Within r²SCAN+rVV10, the band of the bend of NH bonded to three Ga (12 modes per cell) on GaN(10-10), with one F on each top Ga and one H on each top N (slab model with a cell area of 1.0 nm²) is found to have an intensity-weighted ⟨ν̃_harm⟩ of 982 1/cm and an ω_harm (D in place of H) of 747 1/cm.
Within r2SCAN, the W/W₅Si₃/W sandwich with bcc (110) leads and ~10 Å of melt-quenched W₅Si₃ (lowest total energy among 3 small samples, stack order bottom → top, close-packed rows aligned parallel) (remark: this method missed its lab check; a learned potential made the glass; the film has at least partly crystallized; it has moments that may be an artifact) is found to have a minimum rigid work of separation over all cuts of 5.00 J m-2, a work of separation with relaxation, at the weakest rigid cut of 3.88 J m-2, an unrelaxed W_ad, lower W/W₅Si₃ of 6.37 J m-2 and a W_sep (rigid), W₅Si₃ to upper W of 5.80 J m-2.
Within r²SCAN+rVV10, the reaction O-H* + HfCl4 → O-HfCl3* + HCl at a full inhibitor layer of tris(dimethylamino)(methyl)silane (bound by SiMe(NMe2)3 + H* → SiC5H15N2* + C2H7N; 1.4 per nm²), less one molecule per cell, on amorphous SiO₂ with 4.1×10¹⁴ OH/cm² (1.45 nm² periodic slab model) (remark: one patch of a glass that a learned potential made; the slab has a lower form) is found to have a Bader partial charge on the reacting O atom in the transition-state structure of -1.49 e, a Bader partial charge on the reacting H atom in the transition-state structure of 0.47 e, a Bader partial charge on the reacting Hf atom in the transition-state structure of 2.55 e and a Bader partial charge on the reacting Cl atom in the transition-state structure of -0.52 e.
Within ωB97M-V/SMD//B3LYP-D4, the aqueous cleavage of the Si-O bond of Si(CH3)3-OSiH3 (a cluster model of a low-k organosilicate) by NH2OH (by its O) (3 further explicit waters, etchant at 1 mol/L, associative path) (remark: this method missed its lab check) is found to have an overall free-energy barrier ΔG‡ (25 °C, largest climb from the reactants or any earlier minimum) of 109.8 kJ mol⁻¹, a log10 of the reaction rate per bond in 1/s from the Eyring equation at 25 °C with 1 M etchant of -6.4 and a log_10 of the second-order transition-state theory rate constant per bond in M⁻¹ s⁻¹ (25 °C, dilute limit) of -6.4.
the gas-phase reaction HfCp2Me2 + H2O → HfCp2Me(OH) + CH4 was studied in PBE0-D3(BJ), where its magnitude of the imaginary frequency at the transition state equals 962 1/cm, its d_TS(O-H), breaking bond equals 1.144 Å, its d_TS(Hf-C), breaking bond equals 2.602 Å, its R_TS(C-H) for bond formation equals 1.449 Å and its R_TS(Hf-O) for bond formation equals 2.242 Å.
8.33 cation% La-doped layered hexagonal AlN (buckling suppressed, dopants filling complete columns parallel to c) (Al₄₄La₄N₄₈ periodic cell, no epitaxial constraint, relaxed lattice) was studied in r2SCAN (remark: not checked against measurements), where its energy relative to the wurtzite phase equals 306.8 meV per formula unit.
An O atom (bonded to 2 In and 2 Zn; 3.44 Å from the defect) at an O vacancy (charge +2; the missing O was bonded to 3 In and 1 Zn; nearest metals In at 2.2 Å, In at 2.4 Å, In at 2.8 Å, In at 3.3 Å and Zn at 3.5 Å) in low-density non-crystalline InGaZnO₄ (mass density 5.53 g/cm³) was studied in HSE06 on r²SCAN geometries (remark: such values missed their lab check; a learned potential made the glass; includes a lasting rearrangement of the glass; the sign means little, as η is near 1), where its nuclear quadrupole coupling constant C_Q of ¹⁷O equals -1.16 MHz.
Si₂ adsorbate on Ni-terminated δ-Ni₂Si(100) (lattice axes b < a < c) was studied in rev-vdW-DF2 (remark: this method missed its lab check), where its formation energy relative to SiH₄(g) and H₂(g) equals -1.46 eV.
F interstitial in amorphous In-Ga-Zn-O (In:Ga:Zn = 5:1:3) (site of a threefold-coordinated fluoride anion at charge -1, F–In distances of 2.16, 2.16 and 2.40 Å, Fermi energy at the conduction band edge, with respect to ½F₂) was studied in HISS (remark: a learned potential made the glass; not checked against measurements; one site in one model; includes a lasting rearrangement of the glass), where its defect formation energy E^f[X^q] for q = -1 equals -3.31 eV.
Within r2SCAN, vacancy-mediated migration of aluminum in TaN (P6̄m2) (substitutional on the Ta site, paired with V_Ta) (remark: not checked against measurements; a structure wasn't relaxed in its final electronic state) is found to have a binding energy of the solute–vacancy pair (positive values mean binding) of 0.66 eV.
Within PBEsol on HSE06 geometries, the Nbᵢ defect in Si (charge state +1, S = 1, approximately C_3v symmetry) (remark: sensitive to the k-mesh) is found to have an integrated spin density summed over all Nb sites of 0.40 electrons and an integrated spin density summed over all Si sites of 1.60 electrons.
EtSH adsorbed on aminated monoclinic HfO2(001), with 3.8 bridging NH2 and 3.8 bridging OH per nm² (intact molecule, surface coverage 0.95 nm^-2) was studied in RPBE-D3//r²SCAN+rVV10 (remark: not checked against measurements; the surface is metastable, as it has a lower form), where its ΔE_ads (negative means binding) equals -0.55 eV.
Within r²SCAN+rVV10, one He atom in hydrogenated amorphous carbon with 36 atomic percent hydrogen (simulated as C₉₆H₅₄) (at the bottleneck of one simulation cell, centered 1.75 Å from the nearest atom of the unperturbed glass, shortest guest–host contact He···H 1.84 Å) (remark: the glass is a bond-switching model) is found to have a length of the diffusive jump over the energy barrier of 2.3 Å, a largest net atomic displacement in the glass network on barrier crossing of 0.2 Å, an E_TS − E(shallower site) for that single hop at coarser settings of 0.02 eV and a single-jump E_a from the more stable side (coarser settings) of 0.17 eV.
monoclinic (P21/c) HfO2 with Mo on 12.5% of the cation sites and compensating vacancies on 6.25% of the cation sites (stress-free, one quasi-random Hf26Mo4O64 cell) was studied in HSE06 (remark: not checked against measurements), where its theoretical bandgap (counting any defect levels) equals 3.28 eV.
Within r²SCAN+rVV10//rev-vdW-DF2, cyclo-C(CH₃)CH₂CH₂CHCHCH adsorbed on Mo(110) (remark: the same calculation in rev-vdW-DF2 missed its lab check) is found to have a binding energy to the surface (negative if bound) of -2.94 eV and a formation energy relative to CH₄(g) and H₂(g) of 4.97 eV.
The reaction AlCl3(NH3)2* + 3 H* (on O) → Al vacancy holding 3 H + AlCl3(NH3)2(g) at a top Al atom (originally bonded to 3 O) on bare amorphous Al2O3 (1.11 nm² cell) was studied in r²SCAN+rVV10 (remark: not checked against measurements; one patch of a glass that a learned potential made), where its desorption energy of the etching product equals 2.49 eV.
a-HfO₂/a-InGaZn₄O₇ interface with a nearby oxygen vacancy (0.6 Å deep in a-InGaZn₄O₇, measured from interface 1) was studied in HSE06 (remark: one site in one model; one charge is only metastable; the glass itself may hold the carrier; this method missed its lab check), where its ε(+1/0) − E_VBM, a-InGaZn₄O₇ equals 2.52 eV.
the aqueous cleavage of the Si-O bond of Si(OH)3-OAl(OH)3⁻ (a cluster model of a silicate of Al) by water (associative mechanism, in pure water, 3 extra water molecules treated explicitly) was studied in LC-ωPBE-D3(BJ)/SMD//B3LYP-D4 (remark: this method missed its lab check; includes the metal's uptake of water; the metal may hold too few waters; forms with a further bridge, which can be much lower, were left out), where its Gibbs free energy of the reactant complex relative to the separated reactants at 25 °C equals 2.5 kJ mol⁻¹, its first transition-state Gibbs energy referenced to infinitely separated reactants (silicon–oxygen bond formation and 2 hydrogen transfers, 25 °C) equals 107.1 kJ mol⁻¹, its G_rel of the intermediate (adduct, 25 °C, separated reactants as reference) equals 61.4 kJ mol⁻¹, its Gibbs energy of the Si–O cleavage transition state (TS2) at 25 °C measured from the reactants at infinite separation equals 64.7 kJ mol⁻¹ and its product-complex free energy at 25 °C, referenced to the free reactants equals 21.3 kJ mol⁻¹.
Within harmonic transition-state theory on optB88-vdW//rev-vdW-DF2, the conversion of adsorbed C₂H₅ and adsorbed oxygen into adsorbed C₂H₄ and adsorbed OH on Ni(111) (remark: the same calculation in rev-vdW-DF2 missed its lab check on barriers) is found to have a log₁₀(k_1/s⁻¹), forward step, per site with θ = 1 for each adsorbed reactant, T = 200 °C of 3.4, a log₁₀(k_1/s⁻¹), forward step, per site with θ = 1 for each adsorbed reactant, T = 300 °C of 5.0, a log₁₀(k_1/s⁻¹), forward step, per site with θ = 1 for each adsorbed reactant, T = 400 °C of 6.2 and a base-10 logarithm of the per-site reverse rate constant in s⁻¹ at 300 °C and unit coverages of 3.9.
Within r²SCAN+rVV10, HfCl4 adsorbed on AlN(10-10), with one NH2 on each top Al and one H on each top N (coverage 1.08 per nm², intact) is found to have an energy cost of deforming the surface to its adsorbed geometry of 1.20 eV, an adsorbate strain energy (distortion/interaction analysis) of 1.13 eV, an interaction energy of the deformed adsorbate and surface of -4.58 eV, an adsorption energy contribution from nonlocal vdW correlation of -0.51 eV, a ΔZPVE upon adsorption of 0.02 eV and a maximum harmonic frequency of the adsorbate of 350 1/cm.
Al on Si's site next to a vacancy of N in Si2N2O (Cmc21) (charge -1, spin 1/2, about C1 symmetry, nucleus: Si with 1 O at 1.65 Å and 2 N at 1.74 to 1.76 Å, with the most spin) was studied in PBEsol on HSE06 geometries, where its Voronoi atomic spin population ρ equals 0.297 electrons.
A Si atom (bonded to 4 O at 1.61 to 1.62 Å; 6.4 Å into the amorphous SiO2 from the interface) in a stack of amorphous SiO2 on β-Ga2O3(001) was studied in HSE06 ΔSCF (remark: atoms' shifts narrowly missed their lab check; one small model of the interface; the frozen core made Si's shifts 12% too large in test molecules), where its ΔE_B(Si 2p) referenced to the average line position inside the a-SiO₂ layer equals -0.12 eV.
the aqueous cleavage of the B-O bond of [B(OH)2F-OSiH3]⁻ (a cluster model of borosilicate glass) by water (3 further explicit waters, in pure water, dissociative path) was studied in PBE0-D3(BJ)/SMD//B3LYP-D4 (remark: this method missed its lab check; the change with temperature is unreliable), where its log10 of the per-bond transition state theory rate in s⁻¹ at 80 °C in pure H2O equals 2.9 and its log10 of the per-bond transition state theory rate in s⁻¹ at 160 °C in pure H2O equals 3.3.
Within ωB97M-V//ωB97X-D3(BJ), the reaction BBr₃(CO)(g) + e⁻ → BBr₂(CO)⁺(g) + Br⁻(g) + e⁻ (remark: not checked against measurements) is found to have a minimum energy thermochemically required for the reaction at 0 K of 7.28 eV.